Simulation summary

## a-InGaZnO4 (cooling rate 3 K/ps), O atom (neighbours Ga at 1.94 Å (which has 5 O), Zn at 2.01 Å (4 O), In at 2.06 Å (4 O); 2.79 Å from the defect) at an O vacancy (charge 0; the missing O was bonded to 1 Ga and 2 Zn; nearest metals Ga at 1.4 Å, Zn at 1.8 Å, Zn at 1.9 Å, Ga at 2.9 Å and Ga at 3.0 Å)
r2SCAN with half a core hole results
remark: such values missed their lab check; a learned potential made the glass
O K-edge absorption onset shift relative to the same atom without the defect: -0.94 eV
E_centroid(with defect) − E_centroid(without defect) for the same atom's O K-edge absorption: 0.09 eV